| crystal | space group | case | method | remark | defect formation enthalpy ΔH_f [eV] |
|---|---|---|---|---|---|
| Pd8AgZn2 | C2/m | neutral Pd vacancy (site 2 of 4), vs. pure elements, 33 atoms/cell | PET-MAD-S 1.6 (machine-learned potential) | - | 1.06 |
| VW2MoSi8 | P4/mmm | neutral Si antisite on the Mo site, vs. pure elements, 48 atoms/cell | OFR2 | doubtful: it includes the strain energy of another functional's geometry | 5.39 |
| CsKIn2I4 | P2/m | neutral K-on-In antisite (site 2 of 2), 32-atom cell, from the pure elements | LDA | - | -2.36 |
| TlGaO2 | Ima2 | neutral Ar interstitial, 32-atom cell, from the pure elements | r²SCAN+rVV10 | - | 3.94 |
| CsRb2Au3As2 | R-3m | neutral Cs vacancy, vs. pure elements, 32 atoms/cell | MACE-MPA-0 (machine-learned potential) | - | 0.95 |
| half-Heusler ZrIrAs | - | neutral As antisite on the Zr site, vs. pure elements, 48 atoms/cell | HSE06 | doubtful: it includes the strain energy of another functional's geometry | 3.07 |
| NbRhCo4 | F-43m | neutral Co vacancy, 24-atom cell, from the pure elements | PET-OMat-S (machine-learned potential) | - | 1.32 |
| BaCu2P2 | P4/nmm | neutral Ba vacancy, 30-atom cell, from the pure elements | optPBE-vdW | doubtful: it includes the strain energy of another functional's geometry | 3.77 |
| CaRu6P4 | P-6m2 | neutral Ru vacancy (4-fold site), vs. pure elements, 33 atoms/cell | r²SCAN-L | doubtful: it includes the strain energy of another functional's geometry | 0.72 |
| CsGaSe2 | C2 | neutral Se vacancy (4-fold site), vs. pure elements, 32 atoms/cell | r²SCAN | - | 2.58 |
| Ba2SrInO | P4/mmm | neutral In vacancy, vs. pure elements, 40 atoms/cell | optB88-vdW | doubtful | 1.98 |
| cubic CsVF3 | - | neutral H interstitial, vs. pure elements, 30 atoms/cell | PBEsol | - | 1.68 |
| ordered ScTe0.25Se0.75 | Pmmm | neutral Sc vacancy (site 1 of 3), vs. pure elements, 32 atoms/cell | r²SCAN+SOC | doubtful: it includes the strain energy of another functional's geometry | -0.04 |
| NbAuAl | I4mm | neutral Al vacancy, vs. pure elements, 27 atoms/cell | PBEsol | - | 1.80 |
| Ta3Nb2CN4 | P3m1 | neutral C vacancy, vs. pure elements, 40 atoms/cell | PBEsol | - | 2.14 |
| Co13Pd | Cm | neutral Co vacancy (site 3 of 13), Pd-rich environment, 42 atoms per supercell | MACE-MPA-0 (machine-learned potential) | - | 1.85 |
| PdCuP2O7 | C2 | neutral Kr interstitial, 33-atom cell, from the pure elements | r²SCAN | not the ground state; doubtful: it includes the strain energy of another functional's geometry | 1.93 |
| Mg4RhCu3 | P4/mmm | neutral H interstitial, 32-atom cell, from the pure elements | AM05 | doubtful: it includes the strain energy of another functional's geometry | -0.12 |
| Pt5AlSn | P4/mmm | neutral Al vacancy, vs. pure elements, 28 atoms/cell | PBEsol | - | 4.52 |
| Pd3Bi2S2 | I213 | neutral S-on-Pd antisite, 28-atom cell, from the pure elements | PET-OMAD-S (machine-learned potential) | - | 1.63 |
| Ca6FeN5 | P63/mcm | neutral Fe antisite on the Ca site, vs. pure elements, 24 atoms/cell | PBEsol | - | 2.48 |
| ordered Hg0.5Zn0.5Se | P-4m2 | neutral Se vacancy, vs. pure elements, 32 atoms/cell | r²SCAN+D3(BJ)-ATM | doubtful: it includes the strain energy of another functional's geometry | 1.98 |
| MgScNi4 | F-43m | neutral Ni vacancy, vs. pure elements, 24 atoms/cell | PBEsol | - | 1.98 |
| WMo11 | Immm | neutral Mo vacancy (site 5 of 5), 24-atom cell, W-rich | TPSS | doubtful: it includes the strain energy of another functional's geometry | 3.58 |